{"formula": "amorphous SiO₂ with an OH coverage of 4.1 nm⁻²", "case": "etch step (*O)3Si(OH) + HCl(g) → (*O)3SiCl + H2O(g) (HCl replacing OH), at a site where one Si atom starts bonded to O at 1.60, O at 1.63, O at 1.64, O at 1.64 Å, 1.45 nm² cell", "xc": "r²SCAN+rVV10", "remark": "one patch of a glass that a learned potential made; one site of one small amorphous model; the surface is metastable, as it has a lower form", "Si-Cl separation at the saddle point (bond formed in the reaction) [Å]": 2.57, "O-H separation at the saddle point (bond formed in the reaction) [Å]": 1.02, "r(Cl-H) at the TS, bond broken [Å]": 1.91, "r(Si-O) at the TS, bond broken [Å]": 1.80, "lower bound on the barrier's imaginary frequency along the reaction coordinate at the transition state [cm-1]": 172}